{"compound": "SrGa", "space_group": "Cmcm", "method": "r²SCAN", "Ga 4s orbital occupancy per atom": 1.4, "centre of gravity of the occupied Ga 4s states with respect to the Fermi energy [eV]": -5.84, "Ga 4p orbital occupancy per atom": 2.9, "centre of gravity of the occupied Ga 4p states with respect to the Fermi energy [eV]": -1.43}
{"compound": "Ga₃ZnPt₁₂", "space_group": "P4/mmm, tetragonal", "method": "r²SCAN", "Pt 5d orbital occupancy per atom": 8.9, "centre of gravity of the occupied Pt 5d states with respect to the Fermi energy [eV]": -3.41, "Zn 3d orbital occupancy per atom": 10, "centre of gravity of the occupied Zn 3d states with respect to the Fermi energy [eV]": -7.02, "Ga 4s orbital occupancy per atom": 1.3, "centre of gravity of the occupied Ga 4s states with respect to the Fermi energy [eV]": -6.74}
{"compound": "ScPtGaSi", "space_group": "C2/m", "method": "r²SCAN", "Sc 3d orbital occupancy per atom": 1.9, "centre of gravity of the occupied Sc 3d states with respect to the Fermi energy [eV]": -2.76, "Pt 5d orbital occupancy per atom": 8.9, "centre of gravity of the occupied Pt 5d states with respect to the Fermi energy [eV]": -4.84, "Ga 4s orbital occupancy per atom": 1.1, "centre of gravity of the occupied Ga 4s states with respect to the Fermi energy [eV]": -7.74}
{"compound": "C₇H₁₅NO₁₀Zn", "space_group": "P1̄, triclinic", "method": "r²SCAN+rVV10", "N 2p orbital occupancy per atom": 3.6, "occupied N 2p band center relative to the valence band maximum [eV]": -4.06, "H 1s orbital occupancy per atom": 0.4, "occupied H 1s band center relative to the valence band maximum [eV]": -6.41, "Zn 3d orbital occupancy per atom": 10, "occupied Zn 3d band center relative to the valence band maximum [eV]": -3.46}
{"compound": "Ni(NH₂SO₃)₂·4H₂O", "space_group": "P1̄, triclinic", "method": "r²SCAN+U+rVV10", "S 3p orbital occupancy per atom": 1.3, "occupied S 3p band center relative to the valence band maximum [eV]": -6.77, "O 2p orbital occupancy per atom": 4.9, "occupied O 2p band center relative to the valence band maximum [eV]": -3.61}
{"compound": "CoScF5", "space_group": "C2/c", "method": "r²SCAN+U", "Co 3d orbital occupancy per atom": 7.1, "occupied Co 3d band center relative to the valence band maximum [eV]": -2.17, "Sc 3d orbital occupancy per atom": 1.0, "occupied Sc 3d band center relative to the valence band maximum [eV]": -4.44, "F 2p orbital occupancy per atom": 5.6, "occupied F 2p band center relative to the valence band maximum [eV]": -3.69}
{"compound": "AgRb₂CsS₂", "space_group": "Pnnm, orthorhombic", "method": "r²SCAN+rVV10", "S 3p orbital occupancy per atom": 5.3, "occupied S 3p band center relative to the valence band maximum [eV]": -0.86}
{"compound": "Cs2K2CdSb2", "space_group": "R-3m", "method": "r²SCAN+rVV10", "Cs 5p orbital occupancy per atom": 6.0, "occupied Cs 5p band center relative to the valence band maximum [eV]": -9.43, "K 3p orbital occupancy per atom": 6.0, "occupied K 3p band center relative to the valence band maximum [eV]": -14.83, "Cd 4d orbital occupancy per atom": 10, "occupied Cd 4d band center relative to the valence band maximum [eV]": -8.66}
{"compound": "Y3SnCN", "space_group": "P-3m1", "method": "r²SCAN", "Y 4d orbital occupancy per atom": 1.8, "centre of gravity of the occupied Y 4d states with respect to the Fermi energy [eV]": -2.23, "Sn 5s orbital occupancy per atom": 1.5, "centre of gravity of the occupied Sn 5s states with respect to the Fermi energy [eV]": -6.91, "Sn 5p orbital occupancy per atom": 2.8, "centre of gravity of the occupied Sn 5p states with respect to the Fermi energy [eV]": -1.89}
{"compound": "Pu₂LaCs₃Te₆", "space_group": "C2/m, monoclinic", "method": "r²SCAN+rVV10", "Pu 5f orbital occupancy per atom": 5.3, "occupied Pu 5f band center relative to the valence band maximum [eV]": -0.58, "Te 5s orbital occupancy per atom": 1.7, "occupied Te 5s band center relative to the valence band maximum [eV]": -10.14, "Te 5p orbital occupancy per atom": 4.7, "occupied Te 5p band center relative to the valence band maximum [eV]": -1.61}
{"compound": "Hf6CoBi2", "space_group": "P-62m", "method": "r²SCAN", "Hf 5d orbital occupancy per atom": 3.1, "centre of gravity of the occupied Hf 5d states with respect to the Fermi energy [eV]": -1.91, "Co 3d orbital occupancy per atom": 7.8, "centre of gravity of the occupied Co 3d states with respect to the Fermi energy [eV]": -2.04, "Bi 6s orbital occupancy per atom": 1.5, "centre of gravity of the occupied Bi 6s states with respect to the Fermi energy [eV]": -12.09}
{"compound": "Cu2GeSe3", "space_group": "Cc", "method": "r²SCAN", "Cu 3d orbital occupancy per atom": 9.8, "occupied Cu 3d band center relative to the valence band maximum [eV]": -2.29, "Ge 4s orbital occupancy per atom": 1.4, "occupied Ge 4s band center relative to the valence band maximum [eV]": -10.07, "Ge 4p orbital occupancy per atom": 2.2, "Se 4p orbital occupancy per atom": 4.6}
{"compound": "C₉H₁₄ClNO₆", "space_group": "C2/c, monoclinic", "method": "r²SCAN+rVV10", "C 2p orbital occupancy per atom": 2.5, "occupied C 2p band center relative to the valence band maximum [eV]": -4.77, "H 1s orbital occupancy per atom": 0.5, "occupied H 1s band center relative to the valence band maximum [eV]": -5.46, "O 2p orbital occupancy per atom": 4.8, "occupied O 2p band center relative to the valence band maximum [eV]": -3.42}
{"compound": "HfPdGa2", "space_group": "Pnma", "method": "r²SCAN", "Ga 4p orbital occupancy per atom": 2.3, "centre of gravity of the occupied Ga 4p states with respect to the Fermi energy [eV]": -3.90}
{"compound": "Ca2CoPtO6", "space_group": "P-1", "method": "r²SCAN+U", "Co 3d orbital occupancy per atom": 6.8, "centre of gravity of the occupied Co 3d states with respect to the Fermi energy [eV]": -5.10, "Pt 5d orbital occupancy per atom": 7.4, "centre of gravity of the occupied Pt 5d states with respect to the Fermi energy [eV]": -4.46, "O 2p orbital occupancy per atom": 5.1, "centre of gravity of the occupied O 2p states with respect to the Fermi energy [eV]": -2.93}
{"compound": "Al₂MoO₁₀Te₂", "space_group": "Pnma, orthorhombic", "method": "r²SCAN", "Te 5p orbital occupancy per atom": 1.9, "occupied Te 5p band center relative to the valence band maximum [eV]": -4.16, "O 2p orbital occupancy per atom": 5.0, "occupied O 2p band center relative to the valence band maximum [eV]": -2.67}
{"compound": "LiAgV2O4F4", "space_group": "P2/c", "method": "r²SCAN", "F 2p orbital occupancy per atom": 5.6, "occupied F 2p band center relative to the valence band maximum [eV]": -3.90}
{"compound": "HfTiGe", "space_group": "P-62m", "method": "r²SCAN", "Hf 5d orbital occupancy per atom": 3.2, "centre of gravity of the occupied Hf 5d states with respect to the Fermi energy [eV]": -1.79, "Ti 3d orbital occupancy per atom": 2.9, "centre of gravity of the occupied Ti 3d states with respect to the Fermi energy [eV]": -1.37, "Ge 4s orbital occupancy per atom": 1.3, "centre of gravity of the occupied Ge 4s states with respect to the Fermi energy [eV]": -9.15}
{"compound": "Ga₃Ir₄Sr₂Ge", "space_group": "P4̄m2, tetragonal", "method": "r²SCAN", "Ge 4s orbital occupancy per atom": 1.4, "centre of gravity of the occupied Ge 4s states with respect to the Fermi energy [eV]": -9.20, "Ge 4p orbital occupancy per atom": 2.7, "centre of gravity of the occupied Ge 4p states with respect to the Fermi energy [eV]": -3.97}
{"compound": "C₂H₈Fe₂N₈O₇S₄", "space_group": "P1̄, triclinic", "method": "r²SCAN+rVV10", "Fe 3d orbital occupancy per atom": 6.4, "occupied Fe 3d band center relative to the valence band maximum [eV]": -1.94, "C 2p orbital occupancy per atom": 1.9, "occupied C 2p band center relative to the valence band maximum [eV]": -6.46, "O 2p orbital occupancy per atom": 4.3, "occupied O 2p band center relative to the valence band maximum [eV]": -5.23}
{"compound": "Mo₂CeSbO₉", "space_group": "C2/c, monoclinic", "method": "r²SCAN+U", "Sb 5s orbital occupancy per atom": 1.5, "occupied Sb 5s band center relative to the valence band maximum [eV]": -7.93, "Sb 5p orbital occupancy per atom": 1.5, "occupied Sb 5p band center relative to the valence band maximum [eV]": -5.41, "O 2p orbital occupancy per atom": 4.8, "occupied O 2p band center relative to the valence band maximum [eV]": -4.81}
{"compound": "SnGaSr₂", "space_group": "Amm2, orthorhombic", "method": "r²SCAN", "Sn 5p orbital occupancy per atom": 3.6, "centre of gravity of the occupied Sn 5p states with respect to the Fermi energy [eV]": -1.58}
{"compound": "AuTi2S4", "space_group": "Fd-3m", "method": "r²SCAN", "Au 5d orbital occupancy per atom": 9.5, "centre of gravity of the occupied Au 5d states with respect to the Fermi energy [eV]": -4.25, "Ti 3d orbital occupancy per atom": 2.6, "centre of gravity of the occupied Ti 3d states with respect to the Fermi energy [eV]": -3.30, "S 3p orbital occupancy per atom": 4.7, "centre of gravity of the occupied S 3p states with respect to the Fermi energy [eV]": -4.14}
{"compound": "Ba2Pt3SnO12", "space_group": "Cm", "method": "r²SCAN", "Ba 5p orbital occupancy per atom": 5.9, "centre of gravity of the occupied Ba 5p states with respect to the Fermi energy [eV]": -11.58, "Pt 5d orbital occupancy per atom": 7.2, "centre of gravity of the occupied Pt 5d states with respect to the Fermi energy [eV]": -4.53, "Sn 5s orbital occupancy per atom": 0.6, "centre of gravity of the occupied Sn 5s states with respect to the Fermi energy [eV]": -6.47}